First-principles data

binary-encounter-Bethe (BEB) theory on Hartree-Fock orbitals with an ωB97M-V threshold gives gaseous Mo(iPrCp)2H2 (name: dihydridobis(isopropylcyclopentadienyl)molybdenum) (remark: not checked against measurements; Hartree-Fock's electronic state may differ from DFT's) a total electron-impact ionization cross section at 8 eV of 0.641 Å², a total electron-impact ionization cross section at 10 eV of 1.58 Å², a total electron-impact ionization cross section at 12 eV of 3.71 Å², a total electron-impact ionization cross section at 15 eV of 7.88 Å², a total electron-impact ionization cross section at 20 eV of 17.1 Å² and a total electron-impact ionization cross section at 30 eV of 30.6 Å². scalar-relativistic PBE0 predicts that an isolated pair of neutral K and Sc atoms (lowest electronic state found, head-on collision, by centre-of-mass energy) (remark: not checked against measurements) has a r_min at 1 eV of 2.322 Å, a r_min at 3 eV of 1.971 Å, a r_min at 10 eV of 1.618 Å, a r_min at 30 eV of 1.305 Å, a r_min at 100 eV of 0.966 Å and a r_min at 300 eV of 0.721 Å. HSE06 on r2SCAN geometries (VASP) predicts that the H interstitial at an extrinsic (111) SF in Ge (Fd-3m, No. 227) (defect charge +1, most favorable bulk site taken as zero) (remark: not checked against measurements) has an E_seg (1.7 Å from the fault midplane, coordinated by 2 Ge) of -0.018 eV and an E_seg (3.3 Å from the fault midplane, coordinated by 2 Ge) of -0.085 eV. ωB97M-V//ωB97X-D3(BJ) gives the electron-attachment-induced fragmentation of vapor-phase CH2FCF3 into CF3CHF⁻ and neutral H (parent molecule: 1,1,1,2-tetrafluoroethane) (remark: not checked against measurements) an E_th (thermochemical, 0 K) of 2.79 eV. DFT-r2SCAN gives the coherent twin on (111) whose composition plane is a cation layer in HfC (Fm-3m, No. 225) (remark: not checked against measurements) a planar fault energy of 917 mJ/m². r2SCAN+rVV10 predicts that Ge-doped t-ZrO2 (P42/nmc) with 6.25% cation substitution and 1.56% of O sites vacant, the vacancies left uncompensated (unstressed, disorder represented by a single Zr30Ge2O63 quasirandom cell) has a crystal volume per cation-sublattice site of 33.52 Å3. ωB97M-V/C-PCM//B3LYP-D4 gives the aqueous reaction SiH2(SiH3)-OH + HF (Si–O cleavage, silicon cluster model) (3 extra explicit H2O, [etchant] = 1 M, associative pathway) (remark: this method missed its lab check) a Gibbs free energy barrier at 25 °C (largest rise from the reactants or any preceding minimum) of 65.3 kJ/mol and a decadic logarithm of the Eyring–Polanyi rate per bond in s⁻¹ at 25 °C with etchant at 1 mol dm⁻³ of 1.4. r2SCAN-D4//PBE0-D3(BJ) predicts that the gas-phase reaction GaH2(iBu) → GaH + isobutane (remark: not checked against measurements) has a H_TS − H_reactants at 298 K, single step of 239.6 kJ/mol. PBEsol on HSE06 geometries gives a N vacancy in 2H-AlN (charge 0, spin 1/2, about Cs symmetry, nucleus: Al with 3 N at 1.88 to 1.90 Å, with the most spin) a ²⁷Al quadrupolar coupling constant of 8.47 MHz and a spin-up minus spin-down electron count in the atom's Voronoi cell of 0.165 electrons. r2SCAN + T-matrix and Boltzmann transport predicts that Sb incorporated on the Zn sublattice in zincite (ZnO) (net charge +1 per defect, number density 1 x 10^20/cm^3, scattering by free charge carriers excluded) (remark: this method missed its lab check on dopants that give free carriers; the defect's scattering is probably a little low) has a lattice thermal conductivity perpendicular to the c axis at room temperature of 21.1 W/mK and a κ_L ∥ c at room temperature of 24.1 W/mK. RPBE//rev-vdW-DF2 gives the conversion of adsorbed CH2CNC and adsorbed oxygen into adsorbed CHCNC and adsorbed OH on Ru(10-15) an activation barrier with respect to the separately adsorbed reactants of 2.19 eV. DFT-r2SCAN predicts that a Hf atom (bonded to 6 O at 1.91 to 2.41 Å; 5.3 Å into the amorphous HfO2 from the electrode's outer plane) in a stack of a-HfO2/a-SiO2 between TiN(001) electrodes with 1.7 extra O atoms per nm² (remark: one small model of the interface) has a Bader atomic charge Q_B(Hf) in the electronic ground state of 2.69 e. transition-state theory on ωB97M-V//r2SCAN+rVV10 predicts that the reaction O-[C6H11]* + Hf(NMe2)4 → O-Hf(NMe2)3* + [C6H11]NMe2 (Hf(NMe2)4 = tetrakis(dimethylamido)hafnium) at a full inhibitor layer of 3-hexyne (bound by hexyne + H* → C6H11*; 2.5 per nm²), less one molecule per cell, on amorphous HfO2 surface bearing 6.7 OH groups per nm² (1.19 nm² slab cell, gas phase at 10 Pa) (remark: not checked against measurements; an unconfirmed saddle; one patch of a glass that a learned potential made; the separated products may be too high; with estimated vibrations) has a log10 of net reaction events per site per second at 150 °C, disregarding competing reactions of -6.9, a log10 of net reaction events per site per second at 250 °C, disregarding competing reactions of -6.9 and a log10 of net reaction events per site per second at 350 °C, disregarding competing reactions of -7.0. ωB97M-V//ωB97X-D3(BJ) predicts that the BH2(AsH3) + H⁻ channel of DEA to gaseous BH3(AsH3) (remark: not checked against measurements) has an E_th (thermochemical, 0 K) of 3.34 eV. DFT-PBEsol gives silicon substituting for copper at the Σ5 (310)[001] symmetric tilt grain boundary in θ-CuAl2 (areal solute density 1/0.91 nm⁻²) (remark: not checked against measurements) an energy change on moving the solute from a substitutional site in bulk CuAl2 to the most stable segregation site of 0.02 eV. DFT-HSE06 predicts that Fe incorporated on the Ga sublattice in α-Ga2O3 (remark: less sure for a partly filled d or f shell; a charge may not be stable; the host's gap may be too narrow; this method missed its lab check) has an ε(2+/+) − E_v of 0.83 eV, an E_c − ε(2+/+) of 3.81 eV, an ε(+/0) − E_v of 0.95 eV and an E_c − ε(+/0) of 3.68 eV. HSE06 on r2SCAN geometries gives a Ga atom (bonded to 4 O; 2.99 Å from the defect) at an O vacancy holding two H (charge 0; as two H on metals; the missing O was bonded to 2 In, 1 Ga and 1 Zn; nearest metals Ga at 2.0 Å, In at 2.4 Å, Zn at 2.4 Å, In at 2.5 Å and In at 3.2 Å) in amorphous In-Ga-Zn oxide (In:Ga:Zn = 4:1:1) (remark: such values missed their lab check; a learned potential made the glass) a NQCC C_Q for Ga-71 of 14.9 MHz. HSE06 on r2SCAN+rVV10 geometries gives monoclinic (P21/c) Hf0.5Zr0.5O2 with Al on 18.8% of the cation sites and compensating vacancies on 4.69% of the O sites (stress-free, one quasi-random Hf13Zr13Al6O61 cell) (remark: not checked against measurements) a shift of the highest occupied level from its position in the polar Pca2_1 phase, using anion alignment of 0.01 eV and an E_CBM − E_CBM(polar Pca21 phase), aligned at the anions of -0.01 eV. DFT-r2SCAN gives interstitial Si in alpha-quartz SiO2 (P3221) (in its lowest form at each charge) (remark: not checked against measurements) a P_min (q = +2, E_F at VBM), lowest principal value of the elastic dipole tensor P_ij (P > 0 for expansion) of -0.9 eV, an elastic dipole P_mid (intermediate eigenvalue, positive for outward expansion of the crystal), charge +2, E_F = VBM of 4.3 eV and a P_max(q = +2, E_F = E_VBM), largest eigenvalue of the elastic dipole tensor (positive = expansion) of 12.4 eV. optB88-vdW//rev-vdW-DF2 predicts that SiHCl* dissociation to SiH* + Cl* at the (110) surface of molybdenum (remark: not checked against measurements) has a reaction energy for separately adsorbed reactants and products of -0.97 eV. DFT-r2SCAN predicts that an O atom (bonded to 1 Ga and 3 Zn; 3.25 Å from the defect) at interstitial H (charge +1; as a hydroxyl; nearest metals Zn at 2.2 Å, Ga at 2.4 Å, Zn at 2.6 Å, Zn at 2.7 Å and In at 2.7 Å) in a-InGaZnO4 obtained at a quenching rate of 270 K ps⁻¹ (remark: such values missed their lab check; a learned potential made the glass) has a nuclear quadrupole coupling constant C_Q of ¹⁷O of -3.15 MHz and an asymmetry parameter of the nuclear quadrupole interaction of 0.27. rev-vdW-DF2 gives the reaction cyclo[CCHCHCHCH]* → cyclo[CCCHCHCH]* + H* on Al/Sc-terminated Al3Sc(111) (remark: this method missed its lab check) an E_a from the adsorbed reactant of 1.28 eV. HSE06 on r2SCAN geometries predicts that an In atom (bonded to 6 O at 2.11 to 2.31 Å) in amorphous In2O3 (defect-free, quenched sample 4) (remark: such values missed their lab check, which had only other elements; a learned potential made the glass) has a quadrupole coupling constant C_Q of ¹¹⁵In of 150 MHz. DLPNO-CCSD(T)/CBS//B3LYP-D4 plus ωB97M-V/SMD solvation with no outer waters gives the reaction [Al(H2O)6]³⁺ + C2H3O3⁻ ⇌ [Al(C2H3O3)(H2O)4]²⁺ + 2 H2O in aqueous solution (ligand, in any protonation state: glycolate) (remark: the same calculation in ωB97M-V/SMD missed its lab check; the method's mean absolute error on like measurements is 9.5 log units) a log10 of the stability constant at 25 °C of 12.9.